Computed values

Crystal; Space group; System; Method; Phonon frequency at which cumulative κ_lat reaches 50% of the total [cm^-1]; Phonon frequency at which cumulative κ_lat reaches 90% of the total [cm^-1]
Be2SiO4; R-3; at 300 K; r2SCAN meta-GGA; 123; 258
AlIrRuTi; F-43m, #216; at 600 K; r2SCAN meta-GGA; 94; 261
rhombohedral SmOF; -; at 300 K; r2SCAN meta-GGA; 67; 179
HfCr3Cu2Se8; R-3m, #166; at 600 K; r2SCAN meta-GGA; 30; 98
K3SbO3; P213; at 300 K; r2SCAN meta-GGA; 31; 100
kotulskite (PdTe); P63/mmc, #194; at 300 K; r2SCAN meta-GGA; 46; 102
CoO2; C2/m, #12; at 300 K; r2SCAN+U+rVV10; 156; 322
CuAuIn2Te4; I-42m; at 300 K; r2SCAN+rVV10; 39; 70
NiGeSe3; C2/m; at 600 K; r2SCAN+rVV10; 62; 119
Ga2BaO4; P63, #173; at 300 K; r2SCAN meta-GGA; 36; 164
RuP3; P-1; at 600 K; r2SCAN meta-GGA; 98; 189
Al2GaN3; Cc, #9; at 600 K; r2SCAN meta-GGA; 107; 277